LiFeF6 (R-3) by PBEsol0 → largest spin moment on one atom 2.551 μB
PbMnBr2I2 (C2/m), on the lattice of PbCdBr2I2 by r2SCAN+D3(BJ) → largest spin moment on one atom 4.611 μB